Calculated properties

orthorhombic VMo₂WS₈ (Pmm2, No. 25) (+3% (001) biaxial strain) was studied in PBE+D3(BJ), where its a-axis length equals 3.243 Å, its lattice parameter b equals 12.23 Å, its c-axis lattice parameter equals 5.416 Å, its mass density equals 5.282 g/cm³, its mean distance to the closest neighbouring atom equals 2.376 Å and its shortest V nearest-neighbour distance equals 2.348 Å. Within GGA-PBEsol, a 2D slab of MoS₂ is found to have an a-axis length of 3.130 Å, a lattice parameter b of 5.653 Å, a mean distance to the closest neighbouring atom of 2.397 Å, a vertical height h between the lowest and highest atoms of 3.452 Å, a shortest S nearest-neighbour distance of 2.370 Å and a maximum first-shell bond length around sulfur of 2.487 Å.